1. ZrB₂ (space group P6/mmm, #191), vacancy-mediated Ag diffusion, substitutional on the Zr site, paired with V_Zr: r²SCAN (remark: not checked against measurements; activation energies built on it missed their lab check) barrier to migration parallel to the (001) plane 4.64 eV, Em (3D), upper bound 8.33 eV, energy of the highest solute–vacancy exchange transition state above the lowest-energy solute–vacancy pair 0.63 eV
2. Rh (space group Fm3̄m, #225), vacancy-mediated Sc diffusion, substitutional on the Rh site, paired with V_Rh: r²SCAN (remark: not checked against measurements) barrier to long-range 3D migration 1.79 eV, energy of the highest solute–vacancy exchange transition state above the lowest-energy solute–vacancy pair 0.70 eV, solute–vacancy binding enthalpy at 0 K (positive when the pair is bound) 0.12 eV